Computed values

crystal, space group, system, theory, remark, result
GeScSbSe4, "R3m, #160", "2D slab, thickness 1 layer", PET-OMat-S (machine-learned potential), doubtful: it includes the strain energy of another functional's geometry, formation energy from the elements -0.40 eV/atom
CoCuAl (110), "F-43m, #216", film thickness 7.7 Å, LDA, -, work function 4.72 eV
YF3, "Pm-3m, #221", -, GGA-PBEsol, -, computed electronic band gap 7.32 eV
NbW2Mo2C5, "P3m1, #156", "substitutional Fe impurity at the W site (site 2 of 2), site fraction 1/8", r²SCAN, -, unit-cell parameter a 2.926 Å; unit-cell edge length c 14.15 Å; average distance from the impurity site to the 6 nearest atoms 2.159 Å; per-atom volume change ΔV/V0 -0.990 %